Computed values

1. zinc-blende silicon carbide, substitutional Mn on the Si site ($\mathrm{Mn_{Si}}$), 3C polytype, charge -2, spin 5/2, about Td symmetry, nucleus: C with 4 Si at 1.87 to 1.90 Å, 4.78 Å from the atom with the most spin, mean of 12 alike: r2SCAN on HSE06 geometries net spin on the atom (in its Voronoi cell) 0.009 electrons
2. m-hafnia, substitutional vanadium on the Hf site, charge -2, spin 3/2, about C1 symmetry, nucleus: V with 6 O at 2.04 to 2.29 Å, part of the defect and with the most spin: r2SCAN on HSE06 geometries net spin on the atom (in its Voronoi cell) 2.635 electrons